an isolated pair of neutral Al and Bi atoms, lowest electronic state found, relative to the separate atoms by scalar-relativistic Hartree-Fock (remark: not checked against measurements) => interaction potential at an internuclear distance of 0.25 Å 10125.9 eV, interaction potential at an internuclear distance of 0.3 Å 6521.6 eV, interaction potential at an internuclear distance of 0.35 Å 4418.5 eV, interaction potential at an internuclear distance of 0.4 Å 3098.5 eV, interaction potential at an internuclear distance of 0.45 Å 2219.3 eV, interaction potential at an internuclear distance of 0.5 Å 1621.3 eV
GaN (space group P63mc), slip by 1/3[-12-10] on (10-10), between atomic planes 1.84 Å apart, with 10×10²⁰ free electrons per cm³ by HSE06 on r2SCAN geometries (remark: not checked against measurements) => unstable stacking-fault energy, relaxed only along the normal 2510 mJ/m²
threefold-coordinated Ga atom with one dangling bond and three N neighbours, near the interface between Si₃N₄ and the polar faces of GaN, 0.6 Å into the GaN from interface 1, the Ga face, (0001), of GaN against Si3N4, total charge 0, reaction: Ga• + H2 → Ga-H + H by HISS (remark: one path at one site in one model; the released atom ends up bonded, not free; an end point may not be fully relaxed; not checked against measurements) => EFS relative to neutral DB + H₂(g) 1.16 eV, E(separated products) − E(separated reactants) 0.95 eV
gas-phase dissociative ionization e⁻ + α-terpinene → C9H13⁺ (SMILES C[CH]C1=CC=C(C)CC1) + CH3 + 2 e⁻, parent molecule: 1-isopropyl-4-methyl-1,3-cyclohexadiene by B2GP-PLYP-D3(BJ)//ωB97X-D3(BJ) (remark: this method's mean absolute error is over its lab check's limit) => 0 K thermochemical threshold energy 8.93 eV